a (100)-oriented tetragonal ZrRuPdGa surface (No. 119) (d_slab = 6.3 Å) was studied in HSEsol, where its density of states within about 0.2 eV of the Fermi energy equals 0.602 states/eV per atom.
Within HLE17, the (110) surface of Y4AgZn (P4/mmm) (7.5 Å film) is found to have a density of states within about 0.2 eV of the Fermi energy of 1.196 states/eV per atom.
a (11-20)-oriented rhombohedral Ag3Cu4 surface (No. 166) (d_slab = 6.8 Å) was studied in WC (remark: doubtful: the k-mesh, or the interpolation on it, may be too coarse), where its density of states within about 0.2 eV of the Fermi energy equals 0.341 states/eV per atom.
Within DFT-PBEsol, a (101) film of Ta3WMn2 (about 12 Å thick ({310} on the underlying cubic axes), with Cr for the outermost Mn) is found to have a density of states within about 0.2 eV of the Fermi energy of 0.831 states/eV per atom, a spin polarisation in the vicinity of the Fermi level of 1.52 % and a largest local magnetic moment (spin contribution) of 2.327 μB.
Within DFT-PBEsol, a (110)-oriented tetragonal MgRh3In2 surface (No. 123) (d_slab = 9.0 Å) is found to have a density of states within about 0.2 eV of the Fermi energy of 0.606 states/eV per atom.
Within DFT-r2SCAN, rhombohedral Mn3Fe2Co2 (No. 160) is found to have a density of states within about 0.2 eV of the Fermi energy of 1.397 states/eV per atom.
Within DFT-HSE06, the (100) surface of Ag4Zn2Ga5 (C2/m) (9.5 Å film) is found to have a density of states within about 0.2 eV of the Fermi energy of 0.265 states/eV per atom.
Within BEEF-vdW, a (11-20)-oriented rhombohedral SrCu surface (No. 166) (d_slab = 8.5 Å) (remark: doubtful) is found to have a density of states within about 0.2 eV of the Fermi energy of 0.520 states/eV per atom.
Within DFT-r2SCAN, the (100) surface of SrAu5Ga (I-4m2) (3.6 Å film) (remark: doubtful) is found to have a density of states within about 0.2 eV of the Fermi energy of 0.272 states/eV per atom.
tetragonal V3Mo2Pd (No. 123) was studied in SOGGA, where its density of states within about 0.2 eV of the Fermi energy equals 1.063 states/eV per atom.
Within HSE12s, the (010) surface of Fe9Ge (C2/m) (6.0 Å film) is found to have a density of states within about 0.2 eV of the Fermi energy of 0.319 states/eV per atom, a spin polarisation in the vicinity of the Fermi level of -37.46 % and a largest local magnetic moment (spin contribution) of 3.352 μB.
a (010)-oriented orthorhombic RuCo5Al6 surface (No. 65) (d_slab = 12.1 Å) was studied in DFT-PBEsol, where its density of states within about 0.2 eV of the Fermi energy equals 0.641 states/eV per atom.